* Pt3SSe5 (P3m1): vdW-DF-cx density of electronic states g(E) within roughly 0.4 eV on either side of the Fermi level 0.242 states/eV per atom
* Sb2MnFeO6 (R3): GGA-PBEsol (remark: not the ground state; doubtful) density of electronic states g(E) within roughly 0.4 eV on either side of the Fermi level 0.372 states/eV per atom, near-E$_F$ spin polarization -87.39 %
* AlCTi$_3$ (No. 221): GGA-PBEsol density of electronic states g(E) within roughly 0.4 eV on either side of the Fermi level 0.654 states/eV per atom
* BiSbTe$_3$ (No. 8), Te-site As (AsTe) (next to 1 Bi and 2 Sb), 16.7% As doping: r²SCAN+D3(BJ) density of electronic states g(E) within roughly 0.4 eV on either side of the Fermi level 0.208 states/eV per atom
* N$_4$NbTi$_2$V (No. 47), N-site H (H$_\text{N}$) (next to 2 Nb and 4 Ti), 12.5% H doping: r²SCAN density of electronic states g(E) within roughly 0.4 eV on either side of the Fermi level 0.543 states/eV per atom
* HfTaC2 (R-3m): GGA-PBE density of electronic states g(E) within roughly 0.4 eV on either side of the Fermi level 0.265 states/eV per atom
* cubic perovskite FeO$_3$Sr, Sr-site La (LaSr), 25% La doping: r²SCAN density of electronic states g(E) within roughly 0.4 eV on either side of the Fermi level 0.200 states/eV per atom, near-E$_F$ spin polarization 1.46 %, net μ$_{spin}$ per cell 15.85 μ_B, maximum site-projected spin moment 3.439 μ_B
* AlGa$_5$Ru$_6$ (No. 47): revPBE density of electronic states g(E) within roughly 0.4 eV on either side of the Fermi level 0.800 states/eV per atom
* Cr3Si-type Mo$_3$Os, Os-site Ag (AgOs), sublattice concentration 1/8: r²SCAN density of electronic states g(E) within roughly 0.4 eV on either side of the Fermi level 0.927 states/eV per atom
* C$_3$Ta$_2$Zr (No. 10), neutral Ta vacancy defect (VTa) (site 3 of 3), 24-atom supercell: GGA-PBEsol density of electronic states g(E) within roughly 0.4 eV on either side of the Fermi level 0.253 states/eV per atom
* delta′-NNb (No. 194), N-site P (PN), sublattice concentration 1/18: GGA-PBEsol density of electronic states g(E) within roughly 0.4 eV on either side of the Fermi level 0.238 states/eV per atom
* WMoN2 (P63/mmc), neutral H interstitial, 32-atom cell: AM05 density of electronic states g(E) within roughly 0.4 eV on either side of the Fermi level 0.396 states/eV per atom
* In$_3$N$_4$Y (No. 221), N-site C (CN) (next to 6 In), 12.5% C doping: r²SCAN density of electronic states g(E) within roughly 0.4 eV on either side of the Fermi level 0.256 states/eV per atom
* A15 Nb3Sn (Pm-3n), Bi substituting for Sn, 1 in 8: WC (remark: doubtful) density of electronic states g(E) within roughly 0.4 eV on either side of the Fermi level 1.001 states/eV per atom
* C$_2$Hf$_2$N$_3$Ti$_3$ (No. 160), Hf-site Ta (TaHf) (site 1 of 2), sublattice concentration 1/8: GGA-PBEsol density of electronic states g(E) within roughly 0.4 eV on either side of the Fermi level 0.314 states/eV per atom
* RhCo2Ni (Pmm2): GGA-PBE density of electronic states g(E) within roughly 0.4 eV on either side of the Fermi level 1.125 states/eV per atom, near-E$_F$ spin polarization -41.71 %, maximum site-projected spin moment 1.898 μ_B
* TiSnS4 (P2/m), Nb substituting for Ti, 1 in 4: optB88-vdW density of electronic states g(E) within roughly 0.4 eV on either side of the Fermi level 0.216 states/eV per atom
* AlB2-type B$_2$Ta: DFT-LDA density of electronic states g(E) within roughly 0.4 eV on either side of the Fermi level 0.298 states/eV per atom
* Al$_6$Pt$_6$W (No. 8), neutral Al vacancy defect (VAl) (site 4 of 4), 26-atom supercell: LAK density of electronic states g(E) within roughly 0.4 eV on either side of the Fermi level 0.364 states/eV per atom
* hexagonal Laves phase Al$_2$Hf, neutral antisite Al on the Hf sublattice (AlHf), 36-atom supercell: GGA-PBEsol density of electronic states g(E) within roughly 0.4 eV on either side of the Fermi level 0.397 states/eV per atom
* CN$_3$Zr$_6$ (No. 146), neutral N vacancy defect (VN) (site 1 of 3), 30-atom supercell: GGA-PBE density of electronic states g(E) within roughly 0.4 eV on either side of the Fermi level 0.617 states/eV per atom
* NaCu2 (Fd-3m), La substituting for Na, 1 in 8: r²SCAN+SOC density of electronic states g(E) within roughly 0.4 eV on either side of the Fermi level 0.338 states/eV per atom
* HfSe$_3$TaTe (No. 6), neutral Se vacancy defect (VSe) (site 3 of 6), 24-atom supercell: GGA-PBE density of electronic states g(E) within roughly 0.4 eV on either side of the Fermi level 0.418 states/eV per atom
* Ti2ZrCN2 (P3m1), B substituting for N (next to 6 Ti), 12.5% B: DFT-LDA density of electronic states g(E) within roughly 0.4 eV on either side of the Fermi level 0.316 states/eV per atom